Computed values

[r2SCAN meta-GGA] Cr3NAs (space group I4/mcm) (remark: doubtful): formation energy = -0.2 eV per atom
[WC] TiCr₆P₄ (space group No. 187) (remark: doubtful: it includes the strain energy of another functional's geometry): formation energy = -0.6 eV per atom
[PBEsol+D3] Be2SeTe (space group I-42d) (remark: doubtful: it includes the strain energy of another functional's geometry): formation energy = -0.5 eV per atom
[DFT (PBEsol)] Ga₂AlAs₃ (space group No. 157): formation energy = -0.3 eV per atom
[r2SCAN+D3(BJ)] In₃GaTeSe₂S (space group No. 10): formation energy = -0.6 eV per atom
[r2SCAN+SOC] YPd2Sn2 (space group P4/nmm) (remark: doubtful: it includes the strain energy of another functional's geometry): formation energy = -0.7 eV per atom
[HSE06 hybrid DFT] ZrNb3CN3 (space group P3m1) (remark: doubtful: it includes the strain energy of another functional's geometry): formation energy = -1.2 eV per atom
[DFT (PBEsol)] YBiO₃ (space group No. 148): formation energy = -2.4 eV per atom
[DFT (PBEsol)] TaV3Cu2 (space group Amm2): formation energy = 0.0 eV per atom
[r2SCAN meta-GGA] YPtZnAl₂ (space group No. 107): formation energy = -0.9 eV per atom
[DFT-LDA] In8Te2Se3S3 (space group Cm) (remark: doubtful: it includes the strain energy of another functional's geometry): formation energy = -0.4 eV per atom
[r2SCAN meta-GGA] HfTa₂Co₄Ge₂Si₂ (space group No. 71): formation energy = -0.5 eV per atom
[r2SCAN+D3(BJ)] 3R-WS₂ (space group No. 160), free-standing 2D crystal, thickness 1 layer: formation energy = -0.9 eV per atom
[MACE-MPA-0 (machine-learned potential)] Sr₃SiO (space group No. 62): formation energy = -1.4 eV per atom
[rVV10] TiV₂Se₆ (space group No. 12), free-standing 2D crystal, thickness 1 layer: formation energy = -0.7 eV per atom
[DFT (PBEsol)] TiNbSb (space group No. 129): formation energy = -0.4 eV per atom
[PET-OMat-S (machine-learned potential)] CaTi₂In₂Ga₂ (space group No. 44): formation energy = -0.3 eV per atom
[HSE06 hybrid DFT] Mn₃BeSe₄ (space group No. 215) (remark: not the ground state): formation energy = -1.0 eV per atom
[r2SCAN meta-GGA] SrCaO₄ (space group No. 12) (remark: doubtful: it relaxed to a cell whose proportions differ from the given one's by over 8%): formation energy = -2.1 eV per atom
[DFT-LDA] Hf₂SeTe₃ (space group No. 6), free-standing 2D crystal, thickness 1 layer (remark: doubtful: it includes the strain energy of another functional's geometry): formation energy = -0.9 eV per atom
[DFT (PBEsol)] Nb₂RhAl₃ (space group No. 194): formation energy = -0.6 eV per atom
[BEEF-vdW] Ba₂LaAu (space group No. 99) (remark: doubtful: it includes the strain energy of another functional's geometry): formation energy = -0.3 eV per atom
[r2SCAN+rVV10] W₆Ag (space group No. 148): formation energy = 0.3 eV per atom
[MS1] Ni₄S (space group No. 114) (remark: doubtful: it includes the strain energy of another functional's geometry): formation energy = 0.0 eV per atom
[AM05] CaScMg₄Cu₄ (space group No. 2) (remark: doubtful: it includes the strain energy of another functional's geometry): formation energy = 0.0 eV per atom
[r2SCAN meta-GGA] CdCuBi₄S₈ (space group No. 12): formation energy = -0.4 eV per atom
[SOGGA11] HfMn5O6 (space group P-6) (remark: not the ground state): formation energy = -1.3 eV per atom
[vdW-DF3-opt1] ZrMo2Se4Te2 (space group Cm) (remark: doubtful: it includes the strain energy of another functional's geometry): formation energy = -0.7 eV per atom
[PBEsol+D3] ZnHgSe2 (space group Cm): formation energy = -0.4 eV per atom
[rev-vdW-DF2] Au₃Sn₂Ge₂ (space group No. 12) (remark: doubtful: it includes the strain energy of another functional's geometry): formation energy = 0.0 eV per atom
[r2SCAN+D3(BJ)] Zr₄AuAg (space group No. 123): formation energy = -0.3 eV per atom
[MACE-MPA-0 (machine-learned potential)] Zr₄SeS₃ (space group No. 107): formation energy = -1.4 eV per atom